DFT results

ZrRh (space group Cmcm) by r²SCAN => formation enthalpy -0.87 eV atom⁻¹
ScHo3As4 (space group #221) by GGA-PBEsol => average linear CTE at 300 K from full quasi-harmonic PBEsol calculations 10.9 ×10⁻⁶ K⁻¹, proportion of the expansion from γ > 0 modes offset by γ < 0 modes at 300 K in PBEsol 0.0 %
CuLaTeSe (space group #11) by HSE => calculated E_g (direct) 1.72 eV
LiCsO (space group #14) by r2SCAN+rVV10 => net magnetic moment μ 0.00 μ_B/atom
Mg2CaAsN (space group #123) by r²SCAN => electronic contribution to the dielectric constant 10.51, lowest optic-mode frequency ω_opt,min -83 cm⁻¹, top of the phonon spectrum at Γ with the LO–TO correction applied 562 cm⁻¹
Be3Mg2La4Si5 (space group #38) by r²SCAN (remark: the magnetic order is undecided) => net magnetic moment μ 0.10 μ_B/atom
ThCeO4 (space group #166) by HSE => calculated E_g (direct) 3.61 eV
LiGa (space group Fd-3m) by r²SCAN => D_calc 4.33 g/cm3, E_coh per atom 2.57 eV atom⁻¹, N(E_F) 0.08 per eV per atom